DFT results

When Hg on Al's site in alpha-Al2O3 (R-3c) (charge 0, spin 1/2, about C1 symmetry, nucleus: O with 4 Al at 1.84 to 2.00 Å, 6.01 Å from the atom with the most spin) is calculated with HSE, the PAW-sphere p spin population of the atom is 0.018 electrons. We ran HSE on Zr on Si's site next to interstitial O in alpha-quartz SiO2 (P3221) (charge +1, spin 1/2, about C1 symmetry, nucleus: O with 1 Si at 1.61 Å and 1 Zr at 1.92 Å, 2.63 Å from the atom with the most spin) and found that its PAW-sphere p spin population of the atom is 0.017 electrons. When the aluminum–lithium complex (AlGa–LiGa) in wurtzite GaN (P63mc) (charge -1, spin 1/2, about C1 symmetry, nucleus: N with 4 Ga at 1.95 to 1.96 Å, 2.99 Å from the atom with the most spin, the lower in isotropic coupling's size of 2 such) is calculated with HSE, the PAW-sphere p spin population of the atom is 0.032 electrons. We ran HSE on the nitrogen–hydrogen complex (N_O–H_i) in cubic Y2O3 (charge -1, spin 1/2, about C1 symmetry, nucleus: O with 4 Y at 2.21 to 2.28 Å, 4.42 Å from the atom with the most spin) (remark: this charge is never the stable one) and found that its PAW-sphere p spin population of the atom is 0.013 electrons. When the nitrogen–nitrogen complex (NO–NO) in rutile SnO2 (P42/mnm) (charge +2, spin 1, about C1 symmetry, nucleus: N with 1 N at 1.28 Å and 3 Sn at 2.24 to 2.41 Å, part of the defect, 1.28 Å from the atom with the most spin) is calculated with HSE, the PAW-sphere p spin population of the atom is 0.476 electrons. When the sodium–scandium complex (NaSr–ScTi) in tetragonal SrTiO3 (charge -1, spin 1/2, about C1 symmetry, nucleus: O with 2 Ti at 1.92 to 2.01 Å and 2 Sr at 2.65 to 2.71 Å, 2.7 Å from the atom with the most spin) is calculated with HSE (remark: this charge is never the stable one; some of the distortion may be the host's own), the PAW-sphere p spin population of the atom is 0.034 electrons. When the barium–tungsten complex (BaHf–WHf) in monoclinic HfO2 (charge -2, spin 1, about C1 symmetry, nucleus: O with 2 Hf at 2.05 to 2.07 Å and 1 W at 2.08 Å, 2.08 Å from the atom with the most spin) is calculated with HSE, the PAW-sphere p spin population of the atom is 0.016 electrons. We ran HSE on Bi on Si's site in Si2N2O (Cmc21) (charge 0, spin 1/2, about C1 symmetry, nucleus: N with 2 Si at 1.70 to 1.71 Å and 1 Bi at 2.10 Å, 3.35 Å from the atom with the most spin) and found that its PAW-sphere p spin population of the atom is 0.061 electrons. When the magnesium–hydrogen complex (Mg_Zr–H_i) in monoclinic ZrO2 (P21/c) (charge 0, spin 1/2, about C1 symmetry, nucleus: O with 3 Zr at 2.08 to 2.17 Å and 1 O at 2.35 Å, 2.35 Å from the atom with the most spin) is calculated with HSE (remark: this charge is never the stable one), the PAW-sphere p spin population of the atom is 0.192 electrons. When F on O's site next to Zn on Ga's site in beta-Ga2O3 (C2/m) (charge +1, spin 1/2, on the Ga site with 4 O at a mean 1.84 Å and the O site with 3 Ga at a mean 1.91 Å, about C1 symmetry, nucleus: O with 2 Ga at 1.90 to 2.03 Å and 1 Zn at 1.96 Å, with the most spin) is calculated with HSE, the PAW-sphere p spin population of the atom is 0.568 electrons. When the calcium–vacancy complex (CaAl–VN) in wurtzite AlN (charge -1, spin 1/2, about C1 symmetry, nucleus: N with 4 Al at 1.91 to 1.92 Å and 1 Ca at 2.95 Å, 1.92 Å from the atom with the most spin) is calculated with HSE, the PAW-sphere p spin population of the atom is 0.025 electrons. When the magnesium–tantalum complex (MgHf–TaHf) in HfZrO4 (Pc) (polar orthorhombic phase, Hf and Zr in alternate (001) planes, charge 0, spin 1/2, about C1 symmetry, nucleus: O with 2 Hf at 2.02 to 2.21 Å and 1 Zr at 2.17 Å, 2.62 Å from the atom with the most spin) is calculated with HSE, the PAW-sphere p spin population of the atom is 0.056 electrons. When the yttrium–vacancy complex (YGe–VO) in alpha-quartz GeO2 (P3121) (charge 0, spin 1/2, about C1 symmetry, nucleus: O with 2 Ge at 1.74 to 1.76 Å, 3.36 Å from the atom with the most spin) is calculated with HSE (remark: this charge is never the stable one), the PAW-sphere p spin population of the atom is 0.010 electrons. We ran HSE on boron-site iron (FeB) in c-BN (charge 0, spin 5/2, about Td symmetry, nucleus: N with 4 B at 1.54 to 1.57 Å, 3.98 Å from the atom with the most spin, mean of 12 alike) and found that its PAW-sphere p spin population of the atom is 0.008 electrons. When hafnium-site titanium (TiHf) in zircon-type HfSiO4 (charge -1, spin 1/2, about D2d symmetry, nucleus: O with 1 Si at 1.61 Å, 1 Ti at 2.12 Å and 1 Hf at 2.20 Å, 2.12 Å from the atom with the most spin, mean of 4 alike) is calculated with HSE, the PAW-sphere p spin population of the atom is 0.002 electrons. We ran HSE on the lanthanum–vacancy complex (LaZr–VO) in tetragonal ZrSiO4 (I41/amd) (charge 0, spin 1/2, about Cs symmetry, nucleus: O with 1 Si at 1.61 Å and 2 Zr at 2.22 to 2.26 Å, 1.61 Å from the atom with the most spin) (remark: this charge is never the stable one) and found that its PAW-sphere p spin population of the atom is 0.063 electrons. When magnesium-site cadmium (CdMg) in periclase (MgO) (charge +1, spin 1/2, about D2h symmetry, nucleus: O with 5 Mg at 2.09 to 2.15 Å and 1 Cd at 2.17 Å, 3.04 Å from the atom with the most spin, mean of 2 alike) is calculated with HSE, the PAW-sphere p spin population of the atom is 0.140 electrons. When titanium-site yttrium (YTi) in rutile TiO2 (charge 0, spin 1/2, about C1 symmetry, nucleus: O with 3 Ti at 1.93 to 2.04 Å, 2.73 Å from the atom with the most spin) is calculated with HSE, the PAW-sphere p spin population of the atom is 0.027 electrons. When the oxygen–tin complex (OC–SnC) in diamond (C) (charge +1, spin 1/2, about Cs symmetry, nucleus: O with 2 C at 1.45 Å and 1 Sn at 1.88 Å, part of the defect, 2.09 Å from the atom with the most spin) is calculated with HSE, the PAW-sphere p spin population of the atom is 0.051 electrons. We ran HSE on Cu on Zn's site next to interstitial Li in wurtzite ZnO (P63mc) (charge +1, spin 1/2, about C1 symmetry, nucleus: O with 1 Cu at 1.89 Å and 3 Zn at 1.98 to 2.04 Å, 1.89 Å from the atom with the most spin) and found that its PAW-sphere p spin population of the atom is 0.061 electrons. We ran HSE on silicon-site niobium (NbSi) in beta-Si3N4 (charge -1, spin 1, about Cs symmetry, nucleus: N with 2 Si at 1.69 Å and 1 Nb at 2.13 Å, 2.13 Å from the atom with the most spin) and found that its PAW-sphere p spin population of the atom is 0.006 electrons. When Sr on La's site next to interstitial H in hexagonal La2O3 (P-3m1) (charge -1, spin 1/2, about Cs symmetry, nucleus: O with 3 La at 2.32 to 2.41 Å, 1 Sr at 2.44 Å and 1 H at 2.47 Å, 2.47 Å from the atom with the most spin, mean of 2 alike) is calculated with HSE (remark: this charge is never the stable one), the PAW-sphere p spin population of the atom is 0.054 electrons.